Computed values

crystal & space group & method & bulk modulus [GPa] \\
\hline
TlAlTe2 & I4/mcm & r2SCAN+rVV10 & 29 \\